{"formula": "t-hafnia", "case": "Na replacing Hf (Na_{Hf})", "xc": "r²SCAN with HSE06 band edges", "remark": "the host's gap may be too narrow; the carriers probably lie mostly on the host's atoms", "transition level above valence band (-1/-3) [eV]": 1.47, "transition level below conduction band (-1/-3) [eV]": 4.90}
{"formula": "4H-SiC", "sg": "P63mc", "case": "interstitial Na", "xc": "r²SCAN with HSE06 band edges + a hydrogenic model with r²SCAN's band mass", "remark": "a lower state may be missing; the host's gap may be too narrow", "transition level above valence band (+1/0) [eV]": 3.09, "transition level below conduction band (+1/0) [eV]": 0.05}